## substitutional N on an O site near the amorphous Al2O3/amorphous InGaZn4O7 interface, 2.3 Å into the amorphous Al2O3 from interface 1, at a site bonded to 4 Al
HSE06 results
remark: one site in one model; a metastable level; this method missed its lab check; includes rebonding
energy of the vertical 0 → +1 charge transition level measured from the valence band edge of amorphous InGaZn4O7: -0.08 eV
energy gained by relaxing the defect in charge state +1 from the geometry of charge state 0: 1.81 eV
1D configuration coordinate offset ΔQ, charge states +1/0: 11.2 amu^½ Å

## extra In atom at an interstitial site near the amorphous HfO2/amorphous InGaZn4O7 interface, 2.7 Å into the amorphous HfO2 from interface 1, bonded to 5 O at charge +3, bonded to 2 Hf + 3 O at charge +1
HSE06 results
remark: one site in one model; one charge is only metastable; not converged with the cell's size; this method missed its lab check; includes rebonding
energy of the vertical +1 → +2 charge transition level measured from the valence band edge of amorphous InGaZn4O7: 1.34 eV
energy gained by relaxing the defect in charge state +2 from the geometry of charge state +1: 1.27 eV
1D configuration coordinate offset ΔQ, charge states +2/+1: 5.3 amu^½ Å